Computed values

Fe3GaTl2 in P4/mmm; LDA; elastic constant C44 42.03 GPa; largest spin moment on one atom 2.231 μB; magnetocrystalline anisotropy (positive for an easy axis) -0.283 meV/atom; magnetocrystalline anisotropy per volume (positive for an easy axis) -3.087 MJ/m³; orbital moment of the most magnetic element 0.100 μB; Poisson's ratio (Hill average) 0.358
Li2PtAl in F-43m; AM05; elastic constant C44 66.14 GPa; Poisson's ratio (Hill average) 0.304; longitudinal speed of sound in a polycrystal 4.464 km/s; transverse speed of sound in a polycrystal 2.369 km/s; elastic Debye temperature 331.4 K
AuGaSr2 in R3m; PET-OMat-S (machine-learned potential); elastic constant C44 7.23 GPa; Poisson's ratio (Hill average) 0.223; longitudinal speed of sound in a polycrystal 2.283 km/s; transverse speed of sound in a polycrystal 1.363 km/s; elastic Debye temperature 136.0 K
Li3PdGa2Al3 in P-62m; PET-MAD-S 1.6 (machine-learned potential); elastic constant C44 37.11 GPa; Poisson's ratio (Hill average) 0.226; longitudinal speed of sound in a polycrystal 5.425 km/s; transverse speed of sound in a polycrystal 3.229 km/s; elastic Debye temperature 427.3 K